First-principles data

Ag2Cu3In [Cm], (010) surface, 7.6 Å film | HSE06 | work function Φ: 4.13 eV
tetragonal SrZn2Ge2(100) slab [#129], 4.3 Å thick film | r2SCAN+SOC | work function Φ: 3.77 eV
tetragonal RhZn8(100) slab [#139], 8.2 Å thick film | PBEsol | work function Φ: 3.97 eV
monoclinic Au4Ag5In(100) slab [#12], 21.7 Å thick film | WC (remark: doubtful: the k-mesh, or the interpolation on it, may be too coarse) | work function Φ: 4.43 eV
tetragonal WIr2Ga(110) slab [#123], 4.0 Å thick film | PBEsol | work function Φ: 4.93 eV
InSb2Te4, sheet | PBEsol | work function Φ: 4.59 eV
orthorhombic Ru3CuAl8(010) slab [#71], 4.2 Å thick film | HSE06 (remark: doubtful) | work function Φ: 3.69 eV
tetragonal BaMgAg(100) slab [#129], 9.4 Å thick film | r2SCAN | work function Φ: 2.74 eV
rhombohedral LuBiO2(11-20) slab [#166], 5.1 Å thick film | PBEsol | work function Φ: 3.09 eV
tetragonal FeRhCo2(100) slab [#119], 7.2 Å thick film | HSE06 | work function Φ: 4.33 eV
monoclinic CaIn3Bi2(100) slab [#15], 10.6 Å thick film | r2SCAN | work function Φ: 4.16 eV
Pd7Ag2, (10-11)-oriented slab, slab thickness ca. 11 Å, Miller indices {311} in the underlying cubic lattice, Cd substitution at the outermost Ag positions | HSE06 | work function Φ: 4.65 eV
cubic NbCoNiAl(110) slab [#216], 10.4 Å thick film | HSE06 (remark: doubtful) | work function Φ: 4.52 eV
VCr5 [Cmmm], (010) surface, 12.0 Å film | r2SCAN+rVV10 | work function Φ: 4.93 eV
orthorhombic ZrPdIn2(001) slab [#63], 6.9 Å thick film | HSE06 | work function Φ: 4.00 eV
tetragonal CaZr4Zn5(101) slab [#123], 13.2 Å thick film | r2SCAN | work function Φ: 3.70 eV
Sr5Sn2, (001)-oriented slab, ca. 8 Å thick, outermost tin exchanged for indium | HSE06 (remark: doubtful: this k-mesh is coarse for a metal) | work function Φ: 2.91 eV
hexagonal Zr3CuAl3Si2(10-10) slab [#189], 5.8 Å thick film | optB88-vdW | work function Φ: 3.28 eV
orthorhombic TaNbMo2(010) slab [#35], 4.6 Å thick film | r2SCAN+SOC | work function Φ: 4.57 eV
orthorhombic Ba2SrGe6(100) slab [#71], 7.0 Å thick film | r2SCAN | work function Φ: 3.23 eV
tetragonal ZrTi2V2N5(110) slab [#139], 8.5 Å thick film | r2SCAN | work function Φ: 2.77 eV
tetragonal SrCaSi4(100) slab [#119], 10.8 Å thick film | HSE06 | work function Φ: 3.29 eV
tetragonal Pd4Ag3(001) slab [#139], 14.0 Å thick film | r2SCAN | work function Φ: 4.31 eV
orthorhombic YNiIn2(001) slab [#63], 3.6 Å thick film | r2SCAN | work function Φ: 3.94 eV